Calculated properties

HSE06 run on trigonal barium strontium zinc silicide (BaSrZn₂Si₂) (space group P3̄m1) finished: elastic constant C44 = 35.41 GPa, Poisson's ratio (Hill average) = 0.182, longitudinal speed of sound in a polycrystal = 4.795 km/s, transverse speed of sound in a polycrystal = 2.990 km/s, elastic Debye temperature = 332.9 K
mBJ run on tetragonal Rb₂MgSiO₄ (space group I4̄2m) finished: mean electron mass = 0.51 electron masses